r²SCAN+rVV10 predicts that the etch step *NH2 + *NH → *N + NH3(g) (NH3 forming from NH2 and a neighbouring NH; once the site has reacted with 3 HF) on bare AlN(10-10) (0.93 nm² cell) (remark: not checked against measurements; the initial surface may have a lower form) has a ΔE_rxn including desorption of the products of 4.93 eV and a ΔE_r for forming the adsorbed products, before they desorb of 2.79 eV.
optB88-vdW//rev-vdW-DF2 gives TiBr3* → TiBr2* + Br* on the Si/Ti-terminated C54-TiSi2(131) surface (lattice parameters a < b < c) (remark: this method puts whole depositions too far uphill) a Δ_rE for separately adsorbed species of -0.21 eV.
optB88-vdW//rev-vdW-DF2 gives the reaction Ru(CH3CH)* → Ru* + CH3CH* on Ru(10-11) (remark: this method puts whole depositions too far uphill) a Δ_rE for separately adsorbed species of -0.28 eV.
r²SCAN+rVV10//rev-vdW-DF2 gives I loss from SiI4* to form SiI3* and I* on the Si-terminated (112) facet of tetragonal-phase MoSi2 already carrying 7.3 Si adatoms per nm² (1.24 nm² cell) (remark: not checked against measurements; the surface itself rearranges; the layer rearranges into a lower form than its reference; the search may have missed a lower arrangement of the layer) a Δ_rE for separately adsorbed species of -1.57 eV.
optB88-vdW//rev-vdW-DF2 predicts that the surface reaction SiF2CH3_ads → CH3_ads + SiF2_ads at the Ni/Si-terminated (111) surface of NiSi (remark: not checked against measurements) has a Δ_rE for separately adsorbed species of -0.33 eV.
r²SCAN+rVV10 predicts that the reaction Si-O + HF → Si-F + H-O of one molecule with one Si-O bond in amorphous SiOCN with 11% H (modelled as Si40O40N18C10H14) (at one 1.63 Å bond picked as typical, with the attacked Si bonded to 2 O, 1 N and 1 C, and the leaving O to 2 Si at an angle of 126° to the bond) (remark: this method missed its lab check on reaction energies; the glass is a bond-switching model; the attacked bond doesn't fully break) has an energy of the product minus that of the free molecule plus the empty glass of 0.46 eV.
r²SCAN+rVV10//rev-vdW-DF2 predicts that the reaction Ru(acac)2(CO)2* + H* → Ru(acac)(CO)2* + Hacac* on Al-terminated RuAl(100) (Hacac: acetylacetone (enol), acac: acetylacetonate) (remark: this method puts whole depositions too far uphill) has a Δ_rE for separately adsorbed species of -2.19 eV.
rev-vdW-DF2//r²SCAN+rVV10 gives the reaction GeH2(g) → GeH2* (addition to dangling bonds; the Ge atom bridges the two sites) at two neighbouring rebonded atoms at a step's foot (bare Si and bare Si) on clean Si(001)-(2×1) terraces separated by rebonded SB steps (4.73 nm² cell) (remark: not checked against measurements; a structure isn't fully relaxed; its electronic state is in doubt; the steps were kept buckled, though a level form with spins is lower in some methods) a reaction energy from separated reactants to product of -3.00 eV.
optB88-vdW//rev-vdW-DF2 gives Ta(HI)NI3* → TaNI3* + HI* on TaN(10-11) (ε phase, N-term.) (remark: this method puts whole depositions too far uphill) a Δ_rE for separately adsorbed species of -1.74 eV.
r²SCAN+rVV10 predicts that the reaction O-H* + O-Hf(NEt2)3* → (O)2Hf(NEt2)2* + HNEt2 (later ligand exchange; following O-H* + Hf(NEt2)4 → O-Hf(NEt2)3* + HNEt2; the grafted Hf is bonded to one O of the surface) on amorphous SiO2 with 4.1 OH per nm² (1.45 nm² cell) (remark: not checked against measurements; may be largely strain; one patch of a glass that a learned potential made) has an overall reaction energy, products separated of -0.07 eV, a reaction energy, final state = products on the surface before desorption of -0.66 eV and an energy required to desorb the gaseous product of 0.59 eV.
rev-vdW-DF2 predicts that the surface reaction Al(CH3)3(ads) + WCl5(ads) → Al(CH3)3Cl(ads) + WCl4(ads) on W(110) (remark: this method puts whole depositions too far uphill; a bond is so stretched that an adsorbate may be little more than its pieces) has a Δ_rE for separately adsorbed species of -0.93 eV.
RPBE//rev-vdW-DF2 predicts that the reaction Ta(CH3O)2* → Ta(CH3O)* + CH3O* on Al-terminated Al3Ta(110) (remark: this method puts whole depositions too far uphill) has a Δ_rE for separately adsorbed species of 0.00 eV.